Calculated properties

We ran PBEsol ΔSCF on r²SCAN+rVV10 geometries on an In atom (in C2H6In; bonded to 2 C, and to 2 S of the surface) of the adsorbed product of the step S-H* + InMe3 → S-InMe2* + CH4 on SH/H-terminated Ge(100)-(2×1) (one of each per dimer, all SH on the same side of the dimer row) (θ = 0.78 nm⁻²) (remark: not checked against measurements; the product may have lower forms) and found that its ΔBE(In 3d5/2) vs. In bonded to 3 C in InMe3(g) is -1.26 eV.